Calculated properties

Q: What does rev-vdW-DF2 give for the band of the antisymmetric Al-O stretch of OH bonded to two Al (mixed with the skeletal bend at Al bonded to six O; bend of OH bonded to two Al; one mode per cell) at the reacting site after the step O-H* + O-HfCl3* → (O)2HfCl2* + HCl (earlier: HfCl4 binds at O-H and loses Cl as HCl) on hydroxyl-covered (0001) face of alpha-Al2O3 with 15.3 bridged OH groups/nm² (1.4 nm² cell) (remark: not checked against measurements; the product may have lower forms; less sure, as it couples to atoms that were held)?
A: The IR intensity per cell with the field normal to the surface is 0.0 km/mol.

Q: What does PBEsol give for the band of the antisymmetric Si-N stretch of NH bonded to two Si (mixed with the rock of NH2 bonded to Si; one mode per cell) at the reacting site after the step N-H* + Hf(NEtMe)4 → N-Hf(NEtMe)3* + HNEtMe on β-Si3N4(0001) with 6.0 NH2 and 6.0 NH per nm² (1.5 nm² cell) (remark: not checked against measurements; the product may have lower forms)?
A: The IR intensity per cell with the field normal to the surface is 9.3 km/mol.

Task: estimate the r2SCAN+rVV10 result for the band of the rock of CH3 bonded to N (mixed with the bend of OH bonded to Si; symmetric N-C stretch of CH3 bonded to N; the 6th highest in wavenumber of 6 such; one mode per cell) at the reacting site after the step O-H* + SiMe2(NMe2)2 → O-SiMe(NMe2)2* + CH4 on SiO2 (amorphous, surface OH: 4.1 nm⁻²) (1.5 nm² cell) (remark: not checked against measurements; one small patch, and a learned potential made the glass; the product may have lower forms).
Answer: IR intensity per cell with the field normal to the surface 78 km/mol

Q: What does r2SCAN+rVV10 give for the band of the antisymmetric Mo-F stretch of F bonded to Mo and Ru (one mode per cell) at the reacting site after the step MoF6 → MoF5* + F* on Ru(0001) (clean) (1.0 nm² cell) (remark: not checked against measurements; the product may have lower forms)?
A: The IR intensity per cell with the field normal to the surface is 0.1 km/mol.

Task: estimate the PBEsol result for the band of the bend of OH bonded to Hf (3 modes per cell) on hydroxylated monoclinic HfO2(-111) with terminal OH, bridging OH and H2O densities of 2.3, 2.3 and 2.3 nm⁻² respectively (1.3 nm² cell) (remark: not checked against measurements).
Answer: IR intensity per cell with the field normal to the surface 91 km/mol

Q: What does PBEsol give for the band of the Si-Cl stretch of Cl bonded to Si (mixed with the motion of the slab's own bonds; one mode per cell) at the reacting site after the step Si-H* + HfCl4 → Si-Cl* + HfHCl3 on H-terminated Si(100)-(2×1) (one H per dimer atom) (1.2 nm² cell) (remark: not checked against measurements; the product may have lower forms)?
A: The IR intensity per cell with the field normal to the surface is 24 km/mol.

Q: What does r2SCAN+rVV10 give for the band of the wag of NH2 bonded to Al and Hf (mixed with the twist of NH2 bonded to Al and Hf; 2 modes per cell) at the reacting site after the step N-H* + Hf(NEtMe)4 → N-Hf(NEtMe)3* + HNEtMe on AlN(10-10), with one NH2 on each top Al and one H on each top N (0.9 nm² cell) (remark: not checked against measurements; noisy force constants; the product may have lower forms)?
A: The IR intensity per cell with the field normal to the surface is 62 km/mol.

Q: What does rev-vdW-DF2 give for the band of the Ge-H stretch of GeH bonded to three Ge (mixed with the Si-H stretch of SiH bonded to Ge; one mode per cell) at the reacting site after the step SiH3* → SiH* + H2(g) (at two bonded surface atoms (Ge-SiH3 and Ge-H)) on otherwise H-saturated Ge(110) surface (1.4 nm² cell) (remark: not checked against measurements; the product may have lower forms)?
A: The IR intensity per cell with the field normal to the surface is 9.6 km/mol.